DFT results

tetragonal LaOCl in P4/nmm
functional: r2SCAN meta-GGA
unit cell dimension a: 4.119 Å
cell parameter along the c axis: 6.947 Å
experimental value: a = 4.12, c = 6.882 Å (298 K, X-ray powder diffraction)

Th7Rh3 in P63mc
functional: rev-vdW-DF2
total magnetic moment per atom: 0.00 μ_B/atom